Computed values

crystal & space group & system & theory & Curie-Weiss temperature by the fit to orders [K] \\
\hline
NiFeF$_6$ & P2$_1$/c, No. 14 & transition: Néel & r²SCAN+U fit to orders & -288 \\